Calculations on a C atom (bonded to H and 2 N; one of 2 alike) of intact adsorbed 1,2,4-triazole on amorphous Al₂O₃ with a surface OH density of 7.2 nm⁻² (at a coverage of 0.90/nm²) with r2SCAN ΔSCF on r2SCAN+rVV10 geometries (remark: not checked against measurements; one small patch, and a learned potential made the glass; the surface is metastable, as it has a lower form) yield an initial-state part of the C 1s shift (relative to C bonded to H and 2 N in gaseous triazole, 1.32 and 1.36 Å from its heavy neighbours) of 1.04 eV.
With r2SCAN-D4//ωB97X-D3(BJ), we obtain for the gas-phase dissociative ionization e⁻ + Si(iPr)F2 → SiF2 + iPr⁺ + 2 e⁻ (remark: not checked against measurements) a thermodynamic energy threshold E_thr at 0 K of 8.99 eV.
With harmonic transition-state theory on RPBE//rev-vdW-DF2, we obtain for the surface reaction Rh(CH₂CHCH₂)_ads → Rh(CH₂CHCH)_ads + H_ads on single-crystal Rh(211) a log10 k_f(200 °C) in s⁻¹ of 9.2, a log10 k_f(300 °C) in s⁻¹ of 9.8, a log10 k_f(400 °C) in s⁻¹ of 10.3 and a log10(k_rev/s⁻¹) at 300 °C, per site at unit coverages of 9.4.
With r2SCAN + spin-orbit coupling + Boltzmann transport with a constant mean free path, we obtain for platinum silver phosphide (Pt₅AgP) [P4/mmm, #123] (r2SCAN-optimized geometry) (remark: the same calculation in r2SCAN missed its lab check; the lattice has imaginary phonons at 295 K in one or more functionals; the mean Hall coefficient's sign depends on the scattering that is assumed) an ordinary Hall effect (OHE) coefficient in a weak a-axis magnetic field at 295 K (negative for electrons) of 0.028 ×10⁻¹⁰ m³/C, an ordinary Hall coefficient R_0 in the low-field limit (T = 295 K, H ∥ c, negative for electrons) of 0.357 ×10⁻¹⁰ m³/C and a direction-averaged ordinary low-field Hall coefficient R_H at 295 K (negative for electrons) of 0.138 ×10⁻¹⁰ m³/C.
With transition-state theory on r2SCAN+rVV10, we obtain for the reaction Ru(tmm)(CO)3 → C7H5O3Ru* + H* (by C-H scission; Ru(tmm)(CO)3 = tricarbonyl(trimethylenemethane)ruthenium) at a full inhibitor layer of pyridine (bound by pyridine → C5H4N* + ½ H2; 4.7 per nm²), less one molecule per cell, on clean (110) surface of tungsten (10 Pa gas pressure, 1.48 nm² cell) (remark: not checked against measurements; from a constrained structure, not a true saddle; the inhibitors move aside, over an unknown barrier; the top may be a constrained point on the way into the layer; with estimated vibrations) an Arrhenius activation energy of the reaction from the adsorbed state at 250 °C of 0.72 eV, a log₁₀ of the Arrhenius prefactor for the surface reaction starting from the adsorbed state, in s⁻¹, at 250 °C of 10.4, a log10[k(250 °C)/s⁻¹] for the adsorbed precursor state reacting of 3.4, a base-10 logarithm of the reverse rate coefficient in s⁻¹ at 250 °C of 1.6 and a log10 of the reactive sticking coefficient at 250 °C of -7.1.
Calculations on one W atom on free-standing monolayer 1T-HfSe2 with two Se vacancies, one in each face and as close as they can be (where it lands) with r2SCAN+rVV10 yield a Bader charge on the W atom of -0.24 e, a Hirshfeld spin moment of W of 0.00 Bohr magnetons, a net magnetic moment (spin) of 0 Bohr magnetons, a distance of closest approach between W and Hf atoms of 2.58 Å and a distance of closest approach between W and Se atoms of 2.63 Å.
Calculations on a Ni atom (in C3NiO3; bonded to 3 C, and to 3 Ru of the surface) of the adsorbed product of the step Ni(CO)4 → Ni(CO)3* + CO* on pristine ruthenium (0001) substrate (at a coverage of 0.99/nm²) with r2SCAN on r2SCAN+rVV10 geometries (remark: the product may have lower forms) yield a Q_Bader of Ni (ground state) of 0.36 e, a final-state partial charge on Ni from Bader analysis, including the charge of the core hole of 0.46 e and an increase in the adsorbate's Bader electron population with the core hole (an overestimate of the charge transfer) of 0.84.
Calculations on the decomposition of SiBrCl₃* to SiBrCl₂* and Cl* on the Sc/Si-terminated (010) surface of ScSi indexed with c < a < b with r2SCAN+rVV10//rev-vdW-DF2 (remark: the same calculation in rev-vdW-DF2 missed its lab check; it probably has a faster way to split; no saddle, as the path falls straight to the products; a reactant or product has no intact minimum) yield an E_a,app along the proposed path (gas-phase reactant as reference) of -0.43 eV.
Calculations on a Hf atom (bonded to 2 H at 2.02 Å and 6 O at 2.10 to 2.40 Å; bonded to the added H; 1.4 Å into the monoclinic HfO2 from the interface) at an O vacancy with added 2 H (charge 0; 1.2 Å into the monoclinic HfO2 from the interface) in a stack of m-HfO₂(001)/a-SiO₂ heterostructure with HSE06 ΔSCF (remark: atoms' shifts narrowly missed their lab check; one small model of the interface; the frozen core made Hf's shifts 21% too large in test molecules) yield a ΔBE of Hf 4f (reference: mean line inside monoclinic HfO₂, defect absent) of 0.57 eV.
With ωB97X-D3(BJ), we obtain for the transition state of the gas-phase oxidative addition MoCp(CO)(NO) + H2 → MoH2Cp(CO)(NO) (quintet path, step 1 of 2) a magnitude of ν_imag of 246 1/cm, a sum of Hirshfeld charges on the atoms of the first reactant of -0.04 e and a net spin population on the first reactant fragment of 3.93.
With HSE06, we obtain for a Si vacancy with added 2 H near the interface of SiO2 on the polar faces of 4H-SiC (3.2 Å into the 4H-SiC from interface 1, the Si face, (0001), of 4H-SiC against SiO2) (remark: one site in one model; the defect moves or rebonds away from this site; not checked against measurements) a binding energy (positive if bound) relative to 2 separate atoms of interstitial H 7.0 Å into the 4H-SiC (Fermi level at mid-gap of 4H-SiC) of 7.58 eV.
With RPBE//rev-vdW-DF2, we obtain for AlH₃* → AlH₂* + H* on Al/Rh-terminated RhAl(110) (remark: this method puts whole depositions too far uphill) a reaction energy relative to isolated adsorbed species, without coadsorbate interactions of -0.09 eV.
With LAK on r2SCAN geometries, we obtain for an O atom (bonded to 1 Ga and 2 Zn at 1.81 to 2.05 Å) in amorphous indium gallium zinc oxide with an atomic ratio of In:Ga:Zn = 1:1:2 (defect-free quenched configuration #3) (remark: such values missed their lab check; a learned potential made the glass) a C_Q (e²qQ/h) of ¹⁷O of -3.18 MHz.
Calculations on Cu incorporated on the Si sublattice (Cu_Si) in Si₂N₂O [Cmc2₁, #36] (charge 0, spin 3/2, about C1 symmetry, nucleus: Si with 1 O at 1.61 Å and 3 N at 1.70 to 1.75 Å, 3.11 Å from the atom with the most spin) with HSE06 (remark: the isotropic part lacks core polarization) yield a weakest principal silicon-29 hyperfine coupling of 9.32 MHz, an intermediate-magnitude principal value of the ²⁹Si hyperfine tensor of 10.2 MHz and a ²⁹Si A-tensor eigenvalue of greatest magnitude of 10.7 MHz.
With r2SCAN-D4//ωB97X-D3(BJ), we obtain for the gas-phase dissociative ionization e⁻ + CuCp(CO) → Cu(CO) + Cp⁺ + 2 e⁻ (remark: not checked against measurements) a thermodynamic energy threshold E_thr at 0 K of 12.08 eV.
With r2SCAN+rVV10, we obtain for Te-substituted brookite TiO₂ (1 Te replacing Ti per 8 formula units) (no external stress) (remark: this method missed its lab check; these methods wrongly put other TiO2 phases below rutile; the brookite cell's phonons weren't tested) an energy with the rutile phase taken as zero of -18.2 meV per formula unit.
With optB88-vdW//rev-vdW-DF2, we obtain for the surface reaction CH₃N(C)CHCN(CH)CH₃_ads → CH₃N(C)CHCN(C)CH₃_ads + H_ads on single-crystal Co(0001) (remark: not checked against measurements) a reaction energy relative to isolated adsorbed species, without coadsorbate interactions of -0.29 eV.
With harmonic transition-state theory on optB88-vdW//rev-vdW-DF2, we obtain for the reaction Co(Me-amd)2* → Co(CH3NC(CH3)NCH2)(Me-amd)* + H* on Co/Si-terminated CoSi(100) precovered with 6.4 Cl per nm² (1.56 nm² cell, Me-amd: N,N'-dimethylacetamidinate) (remark: the same calculation in rev-vdW-DF2 missed its lab check on clean surfaces' barriers; may be too fast, as any rise to the separated fragments isn't counted) a log10 k_f(200 °C) in s⁻¹ of 1.7, a log10 k_f(300 °C) in s⁻¹ of 3.8, a log10 k_f(400 °C) in s⁻¹ of 5.2 and a log10 of the reactive sticking coefficient at 300 °C, neglecting site blocking by the layer of -0.2.
Calculations on an interstitial H atom neighboring P incorporated on the Si sublattice (Hᵢ–P_Si) in β-Si₃N₄ (net magnetization 0 μB (q = +2), 1 μB (q = +1), metastable geometry for q = +2) with DD-r2SCAN (remark: a lower electronic state was found; it has rearranged away from the named sites; one charge is never the lowest (negative U); the pair isn't bound at some charges; one vibration describes it poorly; from an extrapolated curve; such barriers missed their lab check, and real ones can be far lower) yield a ΔE_b for e⁻ capture (Marcus), initial charge state +2 of 0.01 eV and a Marcus activation energy for hole capture by the defect in charge state +1 of 0.00 eV.
Calculations on calcium-doped tetragonal Hf₀.₅Zr₀.₅O₂ (space group P42/nmc) with Ca on 3.12% of its cation sites and compensating vacancies on 1.56% of its O sites (no applied stress, one SQS realization with cell contents Zr₁₆Hf₁₅CaO₆₃) with HSE06 (remark: not checked against measurements) yield a calculated bandgap (counting any defect levels) of 5.67 eV.
With PBEsol, we obtain for the band of the symmetric N-H stretch of weakly hydrogen-bonded NH2 bonded to Al and Mo (one mode per cell) at the reacting site after the step N-H* + MoO2Cl2 → N-MoO2Cl* + HCl on AlN(101̄0) with all Al on-top sites singly occupied by NH₂ and all N on-top sites by H (0.9 nm² supercell) (remark: not checked against measurements; the product may have lower forms) an IR intensity per cell with the field normal to the surface of 0.2 km/mol.
Calculations on the gas-phase abstraction MoF5 + CH3 → MoF4 + CH3F with r2SCAN-D4//ωB97X-D3(BJ) (remark: the same calculation in ωB97M-V missed its lab check on activation energies) yield an enthalpy of activation at 298 K (triplet pathway, from separated reactants) of 10.1 kJ mol⁻¹.
With r2SCAN+rVV10, we obtain for a Rh cluster of 4 atoms on the Si(111) surface, each top Si site bearing a single CH₃ (minimum-energy configuration found, non-reacted with the surface) (remark: this method missed its lab check; may include a change of the surface itself; an atom lies within the surface; includes the cost of raising sunken adatoms to the surface; rests on an intact structure that is metastable against reacting with the surface) a binding energy per atom relative to isolated adatoms (positive = bound) of -2.05 eV and a dissociation energy for loss of one atom as an isolated adatom of -1.58 eV.
Calculations on a stack of monoclinic HfO2(010) between Mo(110) electrodes (interface number 2) with PBEsol (remark: one small model of the interface; the same calculation in HSE06 failed its lab check) yield a Φ_Bn = E_C(oxide) − E_F(metal) of 0.90 eV.